Relaxed structures from a DFT study of Sb on P's site at the In core of the 90° Shockley partial in InP (F-43m)

They can include metastable forms and reference structures, such as a clean host or a free molecule. Learned potentials proposed many of the starting structures, and made any amorphous part.

The defect in the dipole's cell (In288P287Sb, charge +2), relaxed in r2SCAN:
576
Lattice="20.4103 -20.5032 0.021 22.9027 20.5032 -0.0398 0 0 16.707" pbc="T T T"
In 25.905 -13.215 0.018
P 11.418 -10.689 0.014
P 25.878 -10.665 0.009
In 13.841 -9.816 0.012
In 28.273 -9.808 0.019
P 28.299 -7.257 0.009
P 13.886 -7.24 0.014
In 8.945 -6.403 0.004
In 30.698 -6.42 0.02
P 30.778 -3.857 0.003
P 37.696 -3.922 -0.007
P 16.454 -3.834 0.004
In 18.911 -2.993 -0.005
P 19.326 -0.453 -0.004
P 36.887 2.933 -0.013
P 22.062 2.986 -0.012
P 15.008 3.123 -0.012
In 17.392 3.918 -0.012
P 31.883 6.348 0.031
P 24.594 6.416 -0.013
P 17.443 6.455 0.002
In 34.309 7.231 -0.015
In 19.839 7.291 -0.011
In 27.017 7.256 -0.007
P 12.647 9.822 -0.015
P 19.842 9.839 -0.002
P 27.049 9.818 -0.014
In 15.045 10.648 0.029
In 22.238 10.696 -0.017
In 29.469 10.664 0
P 29.435 13.229 -0.026
P 22.183 13.253 -0.024
In 17.394 14.035 -0.01
In 14.565 0.613 0.142
In 31.868 3.77 0.103
P 15.006 13.192 0.084
In 33.183 -3.081 0.282
P 33.935 -0.612 0.892
In 12.055 0.7 1.375
P 36.008 -0.627 1.733
P 12.697 -3.698 2.026
P 30.04 -0.496 1.996
P 22.967 -0.44 2.024
In 25.401 0.445 1.971
In 40.882 0.447 2.023
P 11.453 3.119 1.999
In 13.808 4.019 2.03
P 20.848 16.649 2.049
In 23.235 17.514 2.037
P 22.892 20.065 2.019
P 17.642 -17.51 2.082
In 20.051 -16.651 2.086
P 19.92 -14.097 2.088
P 27.105 -14.093 2.092
In 15.03 -13.276 2.099
In 22.323 -13.243 2.091
P 15.034 -10.695 2.104
P 22.286 -10.687 2.086
P 29.452 -10.686 2.097
In 31.854 -9.877 2.088
In 10.214 -9.797 2.105
In 17.462 -9.838 2.09
In 24.683 -9.823 2.093
P 17.516 -7.272 2.089
P 24.716 -7.268 2.084
P 31.84 -7.345 2.091
P 10.225 -7.211 2.089
In 19.942 -6.419 2.085
In 27.113 -6.415 2.089
In 12.655 -6.3 2.064
P 20.096 -3.858 2.08
P 27.218 -3.858 2.071
P 5.199 -3.85 2.084
In 36.515 -3.138 2.095
In 7.618 -2.991 2.096
In 15.234 -2.953 2.08
In 22.523 -2.977 2.068
In 29.616 -3.036 2.088
P 15.804 -0.434 2.114
In 4.775 0.423 2.102
In 18.227 0.435 2.106
P 4.427 2.969 2.073
P 18.483 2.987 2.088
P 25.708 2.991 2.053
In 35.548 3.711 2.073
In 28.165 3.819 2.063
In 6.798 3.863 2.059
In 20.892 3.854 2.079
P 35.509 6.307 2.063
P 20.998 6.409 2.08
P 28.24 6.384 2.074
P 13.851 6.535 2.079
In 30.676 7.222 2.123
In 9.077 7.277 2.078
In 16.263 7.301 2.089
In 23.402 7.275 2.077
P 16.252 9.838 2.112
P 23.429 9.833 2.074
P 30.701 9.802 2.088
In 18.646 10.681 2.088
In 25.84 10.682 2.072
P 18.591 13.229 2.088
P 25.798 13.243 2.06
In 20.978 14.094 2.068
In 28.212 14.091 2.063
In 34.223 -6.527 2.219
P 7.23 -0.439 2.162
P 33.035 2.879 2.243
P 34.164 -3.992 2.404
In 32.347 0.413 2.639
P 39.584 -0.434 4.037
In 28.823 0.427 4.033
In 37.098 0.426 3.979
P 26.435 -0.437 4.123
In 1.164 0.434 4.142
In 21.833 0.436 4.134
P 36.859 2.967 4.14
In 39.299 3.834 4.122
In 24.505 3.854 4.145
In 24.577 14.087 4.149
P 24.443 16.644 4.131
In 19.644 17.53 4.124
P 21.252 -17.521 4.173
In 23.647 -16.661 4.177
P 16.281 -14.11 4.177
P 23.517 -14.11 4.178
In 18.7 -13.251 4.174
In 25.907 -13.252 4.179
P 11.418 -10.696 4.19
P 18.676 -10.691 4.176
P 25.858 -10.704 4.177
In 28.25 -9.865 4.181
In 13.826 -9.776 4.18
In 21.089 -9.836 4.174
P 21.135 -7.277 4.171
P 28.245 -7.326 4.176
P 13.849 -7.184 4.175
In 30.656 -6.585 4.187
In 8.98 -6.366 4.183
In 16.308 -6.398 4.172
In 23.54 -6.407 4.17
P 30.636 -4.064 4.161
P 37.708 -3.894 4.196
P 8.952 -3.789 4.17
P 16.435 -3.835 4.166
P 23.679 -3.849 4.16
In 3.944 -3.012 4.171
In 11.434 -2.978 4.168
In 18.904 -2.987 4.162
In 26.084 -2.982 4.156
P 3.579 -0.463 4.157
P 19.417 -0.46 4.153
Sb 11.474 -0.178 4.162
In 8.539 0.533 4.158
In 14.722 0.582 4.163
P 29.355 2.944 4.176
P 7.988 3.027 4.157
P 22.086 2.987 4.154
P 14.881 3.109 4.164
In 10.351 3.903 4.16
In 17.322 3.873 4.168
P 31.878 6.341 4.237
P 10.287 6.448 4.162
P 17.412 6.423 4.18
P 24.607 6.413 4.158
In 34.31 7.22 4.158
In 12.658 7.333 4.168
In 19.815 7.267 4.168
In 27.028 7.261 4.159
P 19.831 9.819 4.172
P 27.06 9.826 4.158
P 12.64 9.861 4.175
In 15.054 10.637 4.209
In 22.228 10.681 4.164
In 29.48 10.681 4.17
P 22.176 13.238 4.156
P 29.462 13.253 4.151
In 17.397 14.055 4.182
In 31.851 3.763 4.326
P 15.027 13.172 4.261
In 32.922 -3.12 4.484
P 32.248 -0.633 5.12
P 30.169 -0.63 5.943
P 36.131 -0.5 6.125
In 40.828 0.434 6.132
P 20.096 -3.854 6.248
In 29.578 -3.122 6.234
In 7.62 -2.992 6.243
In 22.522 -2.978 6.25
P 7.237 -0.44 6.158
P 15.81 -0.433 6.21
In 4.785 0.424 6.206
In 18.236 0.432 6.209
In 25.346 0.458 6.242
P 4.433 2.97 6.236
P 18.488 2.986 6.244
P 25.683 3 6.247
In 28.126 3.847 6.238
In 20.897 3.852 6.238
P 35.56 6.395 6.248
In 9.08 7.283 6.244
In 23.406 7.27 6.246
In 25.843 10.677 6.248
P 25.799 13.239 6.238
In 20.978 14.101 6.241
In 28.213 14.087 6.238
P 20.839 16.657 6.216
In 23.227 17.519 6.215
P 22.861 20.068 6.166
P 17.614 -17.518 6.253
In 20.031 -16.662 6.256
P 19.908 -14.105 6.265
P 27.109 -14.089 6.266
In 22.313 -13.251 6.264
In 15.074 -13.23 6.265
P 15.051 -10.662 6.258
P 22.278 -10.694 6.265
P 29.455 -10.678 6.269
In 31.854 -9.861 6.296
In 10.216 -9.8 6.282
In 17.477 -9.821 6.264
In 24.675 -9.833 6.26
P 17.522 -7.259 6.256
P 24.704 -7.279 6.26
P 31.842 -7.325 6.3
P 10.226 -7.212 6.276
In 19.948 -6.412 6.257
In 27.103 -6.444 6.264
In 12.656 -6.301 6.288
P 5.201 -3.853 6.26
P 27.184 -3.892 6.256
P 12.699 -3.698 6.311
In 15.237 -2.952 6.253
In 36.508 -3.046 6.269
P 22.933 -0.437 6.253
P 11.451 3.118 6.322
In 35.644 3.836 6.271
In 6.802 3.867 6.254
In 13.806 4.018 6.298
P 21 6.408 6.254
P 28.228 6.405 6.257
P 13.851 6.533 6.257
In 30.662 7.247 6.303
In 16.262 7.301 6.274
P 16.251 9.837 6.298
P 23.431 9.829 6.251
P 30.697 9.82 6.266
In 18.648 10.671 6.262
P 18.598 13.217 6.261
In 34.235 -6.519 6.366
P 33.223 2.936 6.424
P 34.19 -3.977 6.48
In 33.849 0.462 6.81
In 12.058 0.7 6.941
In 29.121 0.434 8.186
In 37.369 0.402 8.159
In 14.565 0.613 8.179
P 21.243 -17.525 8.337
In 23.636 -16.662 8.338
P 23.522 -14.105 8.345
In 25.904 -13.214 8.338
P 25.878 -10.664 8.346
In 28.273 -9.808 8.347
P 13.886 -7.241 8.341
In 16.323 -6.398 8.347
In 23.542 -6.402 8.349
P 37.696 -3.922 8.346
P 16.454 -3.833 8.331
P 23.686 -3.841 8.341
In 18.911 -2.993 8.334
In 26.093 -2.959 8.337
P 19.326 -0.453 8.324
P 39.758 -0.453 8.265
P 3.612 -0.436 8.309
P 26.63 -0.432 8.255
In 1.161 0.426 8.295
In 21.745 0.439 8.325
P 36.887 2.933 8.338
P 22.062 2.986 8.333
P 29.388 2.972 8.305
P 15.008 3.123 8.339
In 39.301 3.849 8.316
In 17.392 3.918 8.344
In 24.484 3.862 8.332
P 24.594 6.416 8.342
In 34.309 7.232 8.343
In 19.839 7.292 8.346
In 27.017 7.257 8.347
P 27.048 9.818 8.341
In 22.238 10.696 8.34
P 29.435 13.23 8.334
P 22.183 13.254 8.332
In 17.394 14.035 8.346
In 24.587 14.102 8.326
P 24.457 16.661 8.305
In 19.643 17.495 8.313
P 16.284 -14.095 8.357
In 18.703 -13.241 8.356
P 11.418 -10.689 8.375
P 18.674 -10.679 8.356
In 13.841 -9.816 8.355
In 21.088 -9.826 8.353
P 21.132 -7.265 8.351
P 28.299 -7.257 8.352
In 8.945 -6.404 8.36
In 30.698 -6.42 8.375
P 30.779 -3.856 8.358
P 8.85 -3.841 8.358
In 3.961 -2.987 8.351
In 11.271 -2.96 8.381
In 8.135 0.429 8.352
P 7.933 2.992 8.353
In 10.263 3.965 8.375
P 31.883 6.348 8.388
P 10.249 6.493 8.358
P 17.443 6.456 8.356
In 12.655 7.291 8.361
P 12.647 9.822 8.356
P 19.842 9.839 8.353
In 15.045 10.649 8.39
In 29.469 10.664 8.354
P 15.006 13.192 8.441
In 31.868 3.77 8.46
In 33.184 -3.081 8.636
P 10.504 -0.481 8.57
P 33.937 -0.611 9.246
P 36.011 -0.625 10.086
P 15.672 -0.385 10.294
In 25.372 0.443 10.337
P 17.64 -17.509 10.43
In 20.049 -16.65 10.43
P 19.92 -14.097 10.438
P 27.078 -14.054 10.431
In 15.034 -13.276 10.449
In 22.324 -13.243 10.435
P 15.038 -10.695 10.449
P 22.287 -10.687 10.437
P 29.439 -10.639 10.445
In 17.462 -9.827 10.446
In 24.685 -9.825 10.436
P 17.51 -7.255 10.447
P 24.717 -7.27 10.434
P 31.842 -7.339 10.448
P 10.223 -7.206 10.449
In 12.667 -6.354 10.411
In 19.94 -6.408 10.44
In 27.113 -6.415 10.435
P 27.218 -3.859 10.423
P 5.212 -3.835 10.449
P 12.744 -3.77 10.359
P 20.082 -3.845 10.436
In 36.516 -3.136 10.449
In 22.512 -2.976 10.424
In 29.615 -3.035 10.441
In 15.239 -2.926 10.393
P 30.042 -0.496 10.354
P 22.925 -0.434 10.4
In 18.127 0.438 10.376
In 40.88 0.447 10.367
P 4.382 2.98 10.419
P 18.49 2.981 10.429
P 25.7 2.988 10.408
In 35.551 3.71 10.426
In 28.159 3.817 10.419
In 6.737 3.906 10.41
In 13.82 3.895 10.435
In 20.895 3.851 10.426
P 35.513 6.306 10.418
P 13.831 6.439 10.444
P 20.999 6.407 10.435
P 28.238 6.384 10.429
In 9.039 7.335 10.42
In 16.236 7.262 10.445
In 23.402 7.276 10.432
P 23.432 9.835 10.43
P 30.7 9.805 10.444
In 18.634 10.665 10.442
In 25.843 10.688 10.428
P 18.585 13.217 10.442
P 25.806 13.249 10.417
In 20.972 14.088 10.423
In 28.22 14.107 10.422
P 20.842 16.645 10.402
In 23.228 17.514 10.391
P 22.888 20.065 10.353
In 31.853 -9.87 10.452
In 10.21 -9.794 10.466
In 7.624 -2.928 10.461
P 7.131 -0.396 10.526
In 4.709 0.433 10.451
P 11.404 3.097 10.476
In 30.674 7.223 10.48
P 16.241 9.807 10.468
In 34.224 -6.525 10.575
P 33.037 2.879 10.598
P 34.165 -3.989 10.759
In 11.048 0.604 10.787
In 32.349 0.414 10.995
In 37.103 0.426 12.333
P 39.59 -0.432 12.389
In 28.817 0.426 12.386
P 21.228 -17.521 12.526
In 23.618 -16.652 12.531
P 16.285 -14.107 12.531
P 23.504 -14.103 12.532
In 18.704 -13.248 12.528
In 25.891 -13.238 12.533
P 11.422 -10.698 12.544
P 18.677 -10.685 12.529
P 25.85 -10.692 12.531
In 13.836 -9.793 12.533
In 21.092 -9.834 12.528
In 28.236 -9.842 12.534
P 21.134 -7.273 12.525
P 28.241 -7.308 12.53
P 13.861 -7.207 12.529
In 30.655 -6.577 12.541
In 16.302 -6.362 12.525
In 23.542 -6.41 12.524
In 9.019 -6.28 12.537
P 30.637 -4.058 12.515
P 23.673 -3.852 12.514
P 37.707 -3.896 12.55
P 16.41 -3.784 12.52
P 9.042 -3.663 12.525
In 3.934 -3.001 12.525
In 11.605 -3.007 12.523
In 18.884 -2.965 12.516
In 26.08 -2.989 12.51
P 12.439 -0.556 12.519
P 3.525 -0.459 12.509
P 19.26 -0.419 12.507
P 26.427 -0.442 12.476
In 1.126 0.433 12.494
In 21.724 0.436 12.489
In 14.778 0.453 12.518
In 8.463 0.609 12.518
P 29.351 2.943 12.53
P 14.946 2.998 12.518
P 22.073 2.982 12.508
P 36.864 2.968 12.494
P 7.882 3.117 12.511
In 39.304 3.836 12.475
In 17.344 3.857 12.521
In 24.496 3.851 12.498
In 10.223 4.062 12.518
P 17.409 6.406 12.533
P 24.609 6.413 12.511
P 10.246 6.571 12.515
In 34.311 7.218 12.512
In 12.664 7.314 12.522
In 19.809 7.26 12.521
In 27.03 7.271 12.513
P 12.646 9.846 12.528
P 19.827 9.812 12.526
P 27.074 9.84 12.512
In 22.224 10.679 12.518
In 29.496 10.712 12.523
P 22.173 13.235 12.51
P 29.5 13.296 12.504
In 17.397 14.053 12.535
In 24.574 14.088 12.502
P 24.437 16.643 12.484
In 19.642 17.53 12.477
P 31.879 6.34 12.591
In 15.055 10.632 12.562
P 15.028 13.167 12.614
In 31.849 3.762 12.68
In 32.924 -3.116 12.837
P 32.249 -0.63 13.474
In 11.013 0.605 14.225
P 30.17 -0.629 14.294
P 36.134 -0.498 14.479
P 7.125 -0.398 14.503
In 40.824 0.434 14.493
P 22.855 20.069 14.536
P 17.611 -17.517 14.611
In 20.028 -16.661 14.617
P 19.908 -14.105 14.622
P 27.081 -14.054 14.634
In 22.314 -13.251 14.626
In 15.078 -13.231 14.622
P 15.054 -10.662 14.621
P 22.278 -10.695 14.622
P 29.442 -10.633 14.628
In 31.853 -9.855 14.64
In 10.213 -9.797 14.629
In 17.477 -9.81 14.614
In 24.677 -9.836 14.624
P 24.705 -7.282 14.617
P 31.844 -7.319 14.649
P 10.225 -7.207 14.623
P 17.516 -7.243 14.606
In 12.668 -6.354 14.649
In 19.945 -6.402 14.608
In 27.103 -6.445 14.625
P 27.184 -3.894 14.61
P 5.214 -3.84 14.602
P 20.082 -3.841 14.599
In 29.577 -3.121 14.588
In 22.512 -2.977 14.601
In 36.51 -3.044 14.622
In 7.623 -2.928 14.587
In 15.241 -2.927 14.647
P 22.892 -0.432 14.585
In 4.71 0.433 14.566
In 18.135 0.437 14.647
In 25.318 0.456 14.582
P 4.387 2.981 14.597
P 18.494 2.98 14.61
P 25.675 2.997 14.599
P 11.405 3.093 14.555
In 20.901 3.848 14.598
In 28.12 3.846 14.59
In 35.648 3.836 14.624
In 6.741 3.906 14.613
In 13.817 3.894 14.6
P 13.831 6.437 14.599
P 21.001 6.406 14.606
P 28.226 6.405 14.609
P 35.564 6.394 14.601
In 9.042 7.34 14.611
In 16.234 7.262 14.625
In 23.406 7.27 14.599
P 16.24 9.806 14.649
P 23.434 9.829 14.602
P 30.696 9.822 14.617
In 18.636 10.655 14.615
In 25.846 10.681 14.599
P 18.592 13.204 14.614
P 25.806 13.244 14.587
In 20.971 14.095 14.594
In 28.22 14.102 14.586
P 20.834 16.653 14.569
In 23.22 17.518 14.567
In 34.237 -6.516 14.717
P 12.745 -3.769 14.687
P 15.679 -0.385 14.737
In 30.66 7.248 14.654
P 34.191 -3.975 14.832
P 33.225 2.937 14.776
In 33.85 0.463 15.164
P 10.502 -0.48 16.454
In 29.12 0.434 16.531
In 37.369 0.402 16.517
P 39.758 -0.453 16.627
P 26.629 -0.433 16.587
P 21.242 -17.525 16.703
In 23.635 -16.661 16.715
P 16.284 -14.095 16.716
P 23.522 -14.105 16.714
In 18.703 -13.241 16.71
P 18.674 -10.679 16.705
In 21.088 -9.826 16.707
P 21.132 -7.265 16.699
In 16.323 -6.398 16.708
In 23.542 -6.402 16.702
P 8.849 -3.841 16.691
P 23.686 -3.841 16.687
In 3.96 -2.988 16.692
In 11.27 -2.956 16.662
In 26.093 -2.959 16.689
P 3.607 -0.437 16.699
In 1.157 0.426 16.671
In 8.133 0.425 16.676
In 21.745 0.439 16.681
P 7.934 2.989 16.671
P 29.389 2.973 16.655
In 39.301 3.849 16.674
In 24.484 3.862 16.689
In 10.263 3.964 16.652
P 10.249 6.492 16.672
In 12.655 7.291 16.68
In 24.586 14.102 16.674
P 24.456 16.66 16.653
In 19.643 17.495 16.667
